PBEsol+DMFT predicts that a Cr_{Sc} center in perovskite O3ScY (site fraction 1/8) has a largest lasting moment of a d shell in the paramagnet of 2.918 μB and a largest instantaneous moment of a d shell of 3.057 μB.
r2SCAN gives the (0001) surface of Pt6SiY2 [No. 166] (11.5 Å thick layer) a surface energy of 1.0 J/m2.
HSE06 gives the (110) surface of SrSiAs2 [I-42d] (7.5 Å film) an electron affinity of 2.6 eV.
HSE06 predicts that the (010) surface of ordered Mg0.4Cd0.4Zn0.2S [No. 8] (8.0 Å thick layer) has an electron affinity of 3.4 eV.
PBEsol gives Ti5Ir3 [P63/mcm] a density of states within about 0.4 eV of the Fermi level of 1.044 states/eV per atom.
mBJ gives Mn substituting for Y in Y2C3N6 [C2/m] (25% Mn) (remark: doubtful) a computed widest gap near the Fermi level of 0.647 eV.
r2SCAN gives Nb4Mo2SiGe3 [Amm2] a transverse speed of sound in a polycrystal of 3.621 km/s and an elastic Debye temperature of 476.1 K.
r2SCAN+rVV10 predicts that a neutral Mn vacancy (site 1 of 3) in Mn5FeCo6 [Cmmm] (36-atom cell, from the pure elements) (remark: doubtful: it includes the strain energy of another functional's geometry) has a formation energy of 3.1 eV.